First-principles data

Cl2 adsorbed on the bare (111) facet of Ni, coverage 1.20 per nm², reacted: split into 2 × Cl (on Ni), 1 Cl-Cl bond opened
functional: vdW-DF2
shortest bond from adsorbate Cl to surface Ni: 2.38 Å

atomic Cl adsorbed on Ni-terminated δ-Ni2Si(100) (axes b < a < c) precovered with 7.6 CH3 per nm², 1.05 nm² cell
functional: rev-vdW-DF2
remark: the layer rearranges into a higher form than its reference, and a lower one may exist; the search may have missed a lower arrangement of the layer
shortest Cl–Ni bond length between adsorbate and surface: 2.16 Å

SiHCl2 adsorbed on Si-terminated NiSi2(111) precovered with 15.6 Ni per nm², 1.15 nm² cell
functional: rev-vdW-DF2
shortest Cl–Ni bond length between adsorbate and surface: 2.35 Å
shortest Si–Ni bond length between adsorbate and surface: 2.26 Å
shortest H–Ni bond length between adsorbate and surface: 1.62 Å
r(Cl–Si) within the adsorbate: 2.17 Å
r(Si–H) within the adsorbate: 1.66 Å